transition-state theory on rev-vdW-DF2//r2SCAN+rVV10 (no better than guessing on published processes) run on clean (0001) surface of ruthenium in comparison with amorphous SiO2 bearing 4.1 OH per square nanometer, initial uptake of RuO4 after the inhibitor thiophene (100 Pa; a layer with a one-molecule gap in each cell wherever it stays), under 10 Pa of precursor (remark: this method missed its lab check on sticking probabilities; first steps on ideal surfaces, not a film's selectivity; one patch of a glass that a learned potential made; the limits are for a further step that takes 1 s or no time; the slab has a lower form; this approach missed its lab check on selectivity; uptake on Ru(0001) may be too high) finished: lower bound on the base-10 logarithm of the uptake rate on Ru(0001) relative to SiO2 at 150 °C = 12.2, lower bound on the base-10 logarithm of the uptake rate on Ru(0001) relative to SiO2 at 250 °C = 10.7, lower bound on the base-10 logarithm of the uptake rate on Ru(0001) relative to SiO2 at 350 °C = 9.6, maximum log10 ratio of uptake rates, Ru(0001) over SiO2, at 150 °C (upper bound) = 24.7, maximum log10 ratio of uptake rates, Ru(0001) over SiO2, at 250 °C (upper bound) = 23.1, maximum log10 ratio of uptake rates, Ru(0001) over SiO2, at 350 °C (upper bound) = 21.9